At the DFT (r2SCAN) level, interstitial O near the interface of SiO2 on the polar faces of Al0.25Ga0.75N (5.7 Å into the amorphous SiO2 from interface 2, the N face, (000-1), of Al0.25Ga0.75N against SiO2, bonded to 1 O + 1 Si at charge +1, bonded to 1 Ga + 1 Si at charge -2) (remark: one site in one model; shallow levels aren't counted; includes a wider rearrangement of the stack; the defect moves or rebonds away from this site; its depth differs with its charge) shows a stable defect charge at EF − EV = 0, with EV that of Al0.25Ga0.75N of 0.00 e and a q(EF = E_CBM), Al0.25Ga0.75N of -2 e.
According to TASK, a V_O–N complex near the Al2O3/Al0.25Ga0.75N(0001) interface (Al2O3/Al0.25Ga0.75N interface #2 (N-polar, (000-1)), 1.1 Å on the amorphous Al2O3 side) (remark: one site in one model; shallow levels aren't counted) has a stable defect charge at EF − EV = 0, with EV that of Al0.25Ga0.75N of 1 e and a q(EF = E_CBM), Al0.25Ga0.75N of -1 e.
At the TASK level, Se replacing a dangling-bond N atom whose back-bonds go to two Al and one Ga, near an interface of Si3N4 on polar Al0.25Ga0.75N (1.0 Å deep in Al0.25Ga0.75N, interface 2, N-face (000-1) Al0.25Ga0.75N/Si3N4) (remark: one site in one model; shallow levels aren't counted; the carrier is trapped on other atoms nearby; its depth differs with its charge) shows a stable defect charge at EF − EV = 0, with EV that of Al0.25Ga0.75N of 2 e and a q(EF = E_CBM), Al0.25Ga0.75N of 0.00 e.